Calculated properties

| Compound | Case | Theory | Remark | ΔE‡ (relative to the separated gas molecule and glass) [eV] |
|---|---|---|---|---|
| regular-density glassy SiO2 (structure created by bond switching) | reaction Si-O + NH3 → Si-NH2 + H-O of one molecule with one Si-O bond, single typical site: bond length 1.61 Å, Si under attack with 4 O neighbors, departing O with 2 Si neighbors and a bond angle of 146° | PBE0-D3(BJ) on r2SCAN+rVV10 geometries | barely checked against measurements; the glass is a bond-switching model; probably about 0.2 eV too low, to judge by coupled cluster on molecules | 1.85 |